HSE06 run on MgLu₃O in Pm3̄m, no. 221, +3% equibiaxial strain in (111) finished: V/N = 22.0 Å3/atom